hydrogen interstitial in low-density a-InGaZnO4 with a density of 5.24 g cm⁻³, 168-atom sample no. 6; r2SCAN + transition-state theory (remark: a learned potential made the glass; the activation energy is too high, to judge by measurements); log10 of the diffusion prefactor in cm²/s (charge +1, 100 to 400 °C) -1.1